Computed values

formula	space group	case	theory	remark	result
H-terminated Si0.5Ge0.5(100)-(2×1) (one H per dimer atom)	-	band of the wag of CH2 bonded to C and N (3 modes per cell) at the reacting site after the step Si-H* + Hf(NEtMe)4 → Si-Hf(NEtMe)3* + HNEtMe, in-plane cell area of 1.2 nm²	PBEsol	not checked against measurements; one random arrangement of the alloy; the product may have lower forms; rough, from few k-points	infrared intensity (per cell, summed over both in-plane directions) 45 km/mol
the transition state of the gas-phase oxidative addition MoI4 + N2H4 → Mo(NH2)2I4	-	singlet path, step 1 of 2	ωB97X-D3(BJ)	spin-contaminated	N-N distance (bond that the reaction breaks) 1.43 Å; N-N Mayer bond order (bond that the reaction breaks) 1.06; Mo-N distance (shorter bond that the reaction forms) 2.23 Å; Mo-N Mayer bond order (shorter bond that the reaction forms) 0.50; Mo-N distance (longer bond that the reaction forms) 2.72 Å; Mo-N Mayer bond order (longer bond that the reaction forms) 0.12
diamond cubic Si	Fd-3m	Au on Si's site next to interstitial Cr, charge 0, spin 3/2, about C3v symmetry, nucleus: Si with 4 Si at 2.32 to 2.42 Å and 1 Cr at 2.51 Å, 2.51 Å from the atom with the most spin, mean of 3 alike	HSE06	may be spin-contaminated; sensitive to the k-mesh	net spin on the atom (in its Voronoi cell) 0.072 electrons; net s spin on the atom (in its PAW sphere) -0.003 electrons; net p spin on the atom (in its PAW sphere) 0.012 electrons; net d spin on the atom (in its PAW sphere) 0.007 electrons
amorphous In-Zn oxide (In:Zn = 5:1)	-	Zn atom (bonded to 4 O at 1.84 to 2.05 Å), defect-free, quenched sample 4	LAK on r2SCAN geometries	such values missed their lab check; a learned potential made the glass	quadrupole coupling C_Q of ⁶⁷Zn -26.3 MHz
Mg_i in a-SiCN:H ([H] = 21 at.%)	-	Fermi energy at midgap	DD-PBE0 on r2SCAN geometries	not checked against measurements; the glass is a bond-switching model; no lower charge was tried; the guest binds to a flaw of the glass in some cells	most stable charge state 0.00 e
Li diffusion along the coincident-site Rh(111)/Al2O3(0001) heterointerface (Al-terminated α-Al2O3)	-	commensurate 3:1 interface supercell, rotated 30°, Al2O3 strained -2.2%/-2.2%	RPBE	the same calculation in r2SCAN missed its lab check; an idealized interface; the cell's two interfaces act on each other across the thin layer	energy of the substitutional Li above the most stable state of Li there 0.25 eV; energy of the pair of substitutional Li and a vacancy on Rh sites above the most stable state of Li there 0.41 eV; energy of the Li interstitial or interstitialcy above the most stable state of Li there 0.00 eV
amorphous phase of In-Ga-Zn-O with 1:4:1 cation stoichiometry	-	Ga atom (bonded to 5 O; 2.84 Å from the defect) at an O vacancy holding one H (charge +1; as H on metal; the missing O was bonded to 1 In, 1 Ga and 1 Zn; nearest metals Ga at 2.1 Å, Zn at 2.1 Å, In at 2.7 Å, Ga at 2.7 Å and Zn at 3.1 Å)	LAK on r2SCAN geometries	such values missed their lab check; a learned potential made the glass; the sign means little, as η is near 1	quadrupole coupling C_Q of ⁷¹Ga -9.8 MHz
the aqueous cleavage of the Si-O bond of Si(OSiH3)3-OH (a cluster model of SiO2) by water (helped by NH3)	-	3 further explicit waters, etchant at 1 mol/L, associative path	ωB97M-V/SMD//B3LYP-D4	this method missed its lab check; a structure keeps a stray imaginary mode	electronic energy of the third intermediate relative to the separated reactants (adduct) -19.4 kJ/mol
MgO	Fm-3m	hafnium replacing magnesium, charge state +2	HSE06 (partly with r2SCAN force constants) + T-matrix	not checked against measurements; the defect's scattering is probably a little low; a charged defect's resonance can depend on the cell's size	lowest resonant phonon-scattering frequency (sharp or broad, from the scattering phase shifts) 4.0 THz
amorphous phase of In-Ga-Zn-O with 2:1:3 cation stoichiometry	-	O atom (neighbours Zn at 1.93 Å (which has 4 O), Zn at 1.96 Å (4 O), Zn at 2.00 Å (4 O), In at 2.29 Å (5 O); 2.48 Å from the defect) at an O vacancy (charge +2; the missing O was bonded to 1 In, 1 Ga and 2 Zn; nearest metals Zn at 2.1 Å, Zn at 2.1 Å, In at 2.4 Å, Ga at 2.6 Å and In at 3.0 Å)	LAK with a full core hole on r2SCAN geometries	such values missed their lab check; a learned potential made the glass	shift of the onset of the O K-edge absorption (relative to the same atom without the defect) -0.10 eV; shift of the centroid of the O K-edge absorption (relative to the same atom without the defect) 0.05 eV
amorphous phase of In-Ga-Zn-O with 1:3:6 cation stoichiometry	-	O atom (neighbours Ga at 1.87 Å (which has 4 O), Zn at 1.96 Å (4 O), Zn at 2.03 Å (4 O), Zn at 2.04 Å (4 O)), quenched, defect-free, sample ID 7, 1 eV broadening applied, energy calibrant: measured ZnO peak	r2SCAN with a full core hole	such values missed their lab check; a learned potential made the glass	onset of the O K-edge absorption (where the cross-section reaches 0.25 Mb) 532.50 eV; centroid of the O K-edge absorption (over 528 to 548 eV) 538.91 eV; peak energy of the O K-edge absorption (1st of 3 peaks) 534.5 eV; peak energy of the O K-edge absorption (2nd of 3 peaks) 537.6 eV; peak energy of the O K-edge absorption (3rd of 3 peaks) 544.0 eV
a 6-layer stack of WS2 in AbA BcB CaC BcB AbA BcB stacking	-	sites lettered from the bottom, anions in capitals	LDA	not checked against measurements	spacing between the facing atomic planes of layers 1 and 2 (from the bottom) 2.934 Å; spacing between the facing atomic planes of layers 2 and 3 (from the bottom) 2.941 Å; spacing between the facing atomic planes of layers 3 and 4 (from the bottom) 2.942 Å; spacing between the facing atomic planes of layers 4 and 5 (from the bottom) 2.943 Å; spacing between the facing atomic planes of layers 5 and 6 (from the bottom) 2.936 Å
hydroxyl-covered m-HfO2(-111) with terminal OH at 2.3/nm², bridging OH at 2.3/nm² and H2O at 2.3/nm²	-	F atom (no bond to the surface; accepting an H bond from O) of reacted NF3 (split into FNO (with O from the slab, with no bond to the surface) and 2 × F (on Hf)), adsorption density 0.76 nm⁻²	r2SCAN+rVV10	other products may be lower	hydrogen-bond length from H to its acceptor (accepted from O) 1.64 Å; height above the adsorbate-free surface's top heavy atom 1.5 Å
Ni grain-boundary diffusion in fcc Rh along the Σ5 (210)[001] symmetric tilt boundary	-	-	PBEsol	the same calculation in r2SCAN missed its lab check	activation energy including any defect formation (along [001]) 1.63 eV; activation energy including any defect formation (along [1-20]) 2.31 eV; activation energy in the easiest direction minus the bulk's -2.14 eV; activation energy in the easiest direction minus the bulk's, plus the segregation energy -2.39 eV
alpha-Al2O3	R-3c	Ta on Al's site, net spin 1 μB at charge -3 and 0 μB at charge -4, in a metastable form at charge -4	HISS + one-dimensional multiphonon theory with HSE06 coupling	one charge is never the lowest (negative U); the repulsion is overstated; depends on where the coupling is taken; such values missed their lab check badly, and real capture can be far faster	direct multiphonon capture cross-section at 300 K (electron capture at charge -3) 1.4e-21 cm²
germanium (001) (clean, 2x1 reconstruction)	-	band of the wag of AsH2 bonded to Ge (one mode per cell) at the reacting site after the step AsH3(g) → AsH2* + H* (at the two atoms of one dimer (bare Ge and bare Ge)), in-plane cell area of 2.6 nm²	PBEsol	the product may have lower forms	harmonic wavenumber 553 cm-1
amorphous phase of In-Ga-Zn-O with 3:1:1 cation stoichiometry	-	In atom (bonded to 5 O; 3.04 Å from the defect) at an O vacancy holding two H (charge 0; as two H on metals; the missing O was bonded to 3 In and 1 Zn; nearest metals In at 2.1 Å, In at 2.1 Å, Zn at 2.3 Å, In at 2.5 Å and Zn at 2.9 Å)	LAK on r2SCAN geometries	such values missed their lab check, which had only other elements; a learned potential made the glass	quadrupole coupling C_Q of ¹¹⁵In -155 MHz
gas-phase ligand exchange between NbH3F2 and SiH4 to form NbH4F and SiH3F	-	-	ωB97X-D3(BJ)	-	reaction entropy at 298 K and 1 bar 24.3 J/(mol K); zero-point contribution to the reaction enthalpy -3.3 kJ/mol
HfZrO4	Pc	Au on Hf's site, net spin 0 μB at charge -1 and 1 μB at charge -2	HSE06	the host also self-traps holes; such values missed their lab check	emission width at 0 K (hole capture at charge -2) 0.58 eV
amorphous Ga-Zn oxide (Ga:Zn = 5:1)	-	O atom (bonded to 3 Ga; 3.75 Å from the defect) at an O vacancy (charge +2; the missing O was bonded to 4 Ga; nearest metals Ga at 2.0 Å, Ga at 2.1 Å, Ga at 2.3 Å, Ga at 2.4 Å and Ga at 3.6 Å)	r2SCAN	such values missed their lab check; a learned potential made the glass	quadrupole coupling C_Q of ¹⁷O 5.22 MHz; field-gradient asymmetry η 0.71
S/Mo(100) at a coverage of 7.6 atoms/nm²	-	recoil ejection of S from the surface, topmost S, bonded to 5 Mo atoms of the slab, initial velocity along the outward normal, 0.79 nm² supercell, T = 0 K	r2SCAN	-	mean length of its S-Mo bonds to the surface (before the kick) 2.64 Å; Bader charge of the kicked S (before the kick) -0.76 e; mean Bader charge of the Mo bonded to it (before the kick) 0.46 e
amorphous Ga-Zn-O with Ga:Zn = 1:2	-	Zn atom (bonded to 4 O and 1 H; to 4 O without the defect; 1.90 Å from the defect) at interstitial H (charge -1; as H on metal; nearest metals Zn at 1.7 Å, Zn at 1.8 Å, Zn at 1.9 Å, Zn at 2.6 Å and Zn at 3.3 Å)	HSE06 on r2SCAN geometries	such values missed their lab check; a learned potential made the glass; usually not the lowest form at this charge	quadrupole coupling C_Q of ⁶⁷Zn 14.7 MHz
the aqueous cleavage of the Ga-P bond of Ga(OH)2(H2O)-PH2 (a cluster model of GaP) by H3PO4	-	1 further explicit water, etchant at 1 mol/L, a path on which the metal first binds the new group	LC-ωPBE-D3(BJ)/SMD//B3LYP-D4	this method missed its lab check; in ωB97M-V/SMD it lies below a neighboring minimum, so is no barrier from that side; includes the metal's uptake of water; the metal may hold too few waters	Gibbs energy of the third transition state relative to the separated reactants (Ga-P breaks, 25 °C) -31.7 kJ/mol
TS3 for Al–Sb cleavage by H3PO4 in the AlSb cluster model Al(OH)2(H2O)-SbH2 in aqueous solution	-	3 further explicit waters, etchant at 1 mol/L, a path on which the metal first binds the new group; at this point: H transfer	ωB97M-V/SMD//B3LYP-D4	-	intrinsic atomic orbital charge on the leaving Sb -0.15 e